Simulation summary

hydroxylated (111) surface of bixbyite-type In2O3 with a bridging OH coverage of 3.4 nm⁻², surface In atom (bonded to 5 O; 1.5 Å below the adsorbate-free surface's top heavy atom) beside the adsorbed product of the step O-H* + Hf(NEtMe)4 → O-Hf(NEtMe)3* + HNEtMe, coverage 0.56 per nm² / HSE06 ΔSCF on r2SCAN+rVV10 geometries (remark: its lab check passed, but had no case like this; its calibration, in a metal, may not carry over; the product may have lower forms; less sure, as electrons probably drifted into a level that the hole pulls down) / In 3d5/2 binding energy (referenced to the vacuum level of the adsorbate-free surface, calibrated to one measured line) 448.76 eV
silicon (100) surface in the 2×1 reconstruction with one hydrogen atom bonded to each dimer atom, In atom (in Cl3In; bonded to 3 Cl, and to Si of the surface) of reacted InCl3 (inserted into a surface Si-Si bond), coverage 0.85 per nm² / HSE06 ΔSCF on r2SCAN+rVV10 geometries (remark: its lab check passed, but had no case like this; its calibration, in a metal, may not carry over; other products may be lower) / In 3d5/2 binding energy (referenced to the vacuum level of the adsorbate-free surface, calibrated to one measured line) 449.65 eV
bare InP(110), surface In atom (bonded to 3 P, and to O of the adsorbate; 0.5 Å below the adsorbate-free surface's top heavy atom; one of 2 alike) beside the adsorbed product of the step MoO2Cl2 → MoO2Cl* + Cl*, coverage 0.68 per nm² / HSE06 ΔSCF on r2SCAN+rVV10 geometries (remark: its lab check passed, but had no case like this; its calibration, in a metal, may not carry over; the product may have lower forms) / In 3d5/2 binding energy (referenced to the vacuum level of the adsorbate-free surface, calibrated to one measured line) 449.25 eV
bare amorphous InGaZnO4 substrate, surface In atom (bonded to 6 O; 3.7 Å below the adsorbate-free surface's top heavy atom) beside reacted InEt3 (split into C4H10In (on O) and C2H5 (on In)), coverage 0.86 per nm² / HSE06 ΔSCF on r2SCAN+rVV10 geometries (remark: its lab check passed, but had no case like this; one small patch, and a learned potential made the glass; its calibration, in a metal, may not carry over; other products may be lower) / In 3d5/2 binding energy (referenced to the vacuum level of the adsorbate-free surface, calibrated to one measured line) 450.58 eV
amorphous SiO2 with 4.1 OH groups/nm², In atom (bonded to 3 Cl, and to O of the surface) of intact adsorbed InCl3, coverage 0.69 per nm² / HSE06 ΔSCF on r2SCAN+rVV10 geometries (remark: its lab check passed, but had no case like this; one small patch, and a learned potential made the glass; the surface is metastable, as it has a lower form; its calibration, in a metal, may not carry over) / In 3d5/2 binding energy (referenced to the vacuum level of the adsorbate-free surface, calibrated to one measured line) 451.79 eV